Formula	Space group	System	Theory	Remark	Result
Ca4SnGeS6	C2/m	-	LDA	doubtful	reciprocal of the direction-averaged inverse hole effective mass 0.321 mₑ
ScGe3O6H3	R3m	-	TPSS	doubtful	reciprocal of the direction-averaged inverse hole effective mass 4.323 mₑ
ScLaSe3	P21/m	-	GGA-PBEsol	-	reciprocal of the direction-averaged inverse hole effective mass 0.380 mₑ; Hill-averaged shear modulus G$_H$ 24.41 GPa; Young's modulus (Voigt–Reuss–Hill average) 63.16 GPa; polycrystalline Poisson's ratio ν (Hill average) 0.294; polycrystalline longitudinal elastic wave velocity v$_l$ 3.951 km/s
Sr$_3$N$_2$	#12	uniaxial ε_[100] = +3%, ε$_⊥$ = 0	GGA-PBEsol	-	reciprocal of the direction-averaged inverse hole effective mass 1.435 mₑ; strain energy E$_s$ 3.663 meV per atom; axial stress under uniaxial loading (tensile positive) 1.835 GPa
C10H4Cl2N4S4	P21/c	-	TM	-	reciprocal of the direction-averaged inverse hole effective mass 0.952 mₑ
SnPb$_2$S$_2$Te	#164	-	TASK	-	reciprocal of the direction-averaged inverse hole effective mass 0.135 mₑ
AgC$_2$N$_3$	#63	-	r2SCAN+D3(BJ)	doubtful	reciprocal of the direction-averaged inverse hole effective mass 1.097 mₑ
CdSrSc₄O₈	P3̄1m, no. 162	-	r²SCAN	doubtful	reciprocal of the direction-averaged inverse hole effective mass 3.536 mₑ